DFT results

Formula & Case & Theory & Remark & Result \\
\hline
vacant Al site near the interface of Si$_3$N$_4$ on both polar faces of Al$_{0.25}$Ga$_{0.75}$N & at 5.8 Å into Al$_{0.25}$Ga$_{0.75}$N off interface 1, the Al$_{0.25}$Ga$_{0.75}$N (0001) metal-polar face bordering Si$_3$N$_4$, with bonds to 4 N & HSE06 hybrid DFT & one site in one model; this method missed its lab check & isotropic 14N hyperfine parameter at the most spin-polarized atom in charge state 0 11.4 MHz \\
N on O's site near the interface of amorphous Al2O3 on amorphous InGaZn4O7 & 6.4 Å into the amorphous InGaZn4O7 from interface 1, at a site bonded to 1 Ga + 1 In + 2 Zn & HSE06 hybrid DFT & one site in one model; this method missed its lab check & isotropic 14N hyperfine parameter at the most spin-polarized atom in charge state +3 21.8 MHz \\